First-principles data

formula; space group; case; theory; remark; result; experimental value
MgGaAlS3Te; P1; -; GGA-PBEsol; -; electron effective mass 0.28 m0; -
CdMg₂Se₃; Cc; (010) surface, 12.7 Å thick layer; GGA-PBEsol; -; γ_surf 0.43 J m-2; -
anti-bixbyite Zn₃N₂; -; -; r²SCAN+D4; doubtful: it includes the strain energy of another functional's geometry; formation energy from the elements -0.07 eV/atom; formation enthalpy = -5.4 kcal/mol (298.15 K)
In₃Sc₅N₈; P2/m; neutral scandium-site vacancy (site 2 of 4), 32-atom supercell; r²SCAN; -; "average outward displacement of the defect's nearest neighbors 0.160 Å; largest displacement magnitude among host-lattice atoms 0.161 Å"; -
MoW₃S₃Se₅; Pm; substitutional antimony on the molybdenum site, 1 out of 4; vdW-DF2; doubtful: it includes the strain energy of another functional's geometry; energy of substitution 4.34 eV; -
SnHgAg₂Te₄; I-42m; substitutional lithium on the mercury site, 1 out of 4; HSE06; doubtful: it includes the strain energy of another functional's geometry; energy of substitution -0.70 eV; -
Cu₄Zr₃Sc; P4/mmm; -; SevenNet-0 (machine-learned potential); -; "Voigt–Reuss–Hill shear modulus 17.45 GPa; Young's modulus (Voigt–Reuss–Hill average) 49.75 GPa; elastic stiffness constant C11 119.8 GPa; elastic stiffness constant C12 106.5 GPa; elastic stiffness constant C13 106.8 GPa; elastic stiffness constant C33 120.9 GPa"; -
Sn₃PtSr; Fmm2; -; SevenNet-l3i5 (machine-learned potential); -; "elastic stiffness constant C44 0.85 GPa; Voigt-Reuss-Hill Poisson ratio ν_VRH 0.466; longitudinal sound velocity vl (polycrystalline) 3.022 km s⁻¹; polycrystalline shear wave velocity 0.759 km s⁻¹; θD from elastic constants 85.89 K"; -
InTiHfN; P-3m1; substitutional iron on the titanium site, 1 out of 8; HSE06; -; energy of substitution 2.25 eV; -
Rb2NaIrBr6; P-3m1; (10-10) surface, 12.7 Å film; GGA-PBEsol; -; IP 4.81 eV; -
WNbTa₄; P4/mmm; (110) surface, 6.9 Å thick layer; HISS+SOC; doubtful: it includes the strain energy of another functional's geometry; γ_surf 2.91 J m-2; -
Zn₃Cu₂Au₄; C2/m; (010) surface, 3.8 Å thick layer; HSE06; doubtful; density of states within about 0.2 eV of the Fermi energy 0.291 states/eV per atom; -
Sc₅SeS₅; C2/m; (100) surface, 10.9 Å thick layer; r²SCAN+SOC; -; electron work function 3.40 eV; -
Y3RhGe3; P-1; As substituting for Ge (next to 1 Ge, 3 Rh and 5 Y), 1 in 12; r²SCAN; -; "lattice parameter along the a axis 4.248 Å; b 5.772 Å; c 13.19 Å; average distance from the dopant site to its 9 nearest neighbors 2.828 Å; volumetric strain based on volume per atom -0.191 %"; -
Cu₄AgCa; I-4m2; -; HSE06; -; "elastic stiffness constant C33 110.8 GPa; elastic stiffness constant C44 28.20 GPa; Voigt-Reuss-Hill Poisson ratio ν_VRH 0.354; longitudinal sound velocity vl (polycrystalline) 4.026 km s⁻¹; polycrystalline shear wave velocity 1.913 km s⁻¹; θD from elastic constants 255.6 K"; -
TlSe-type InGaSe2; I4/mcm; -; TM; -; density of states within about 0.2 eV of the Fermi energy 0.096 states/eV per atom; -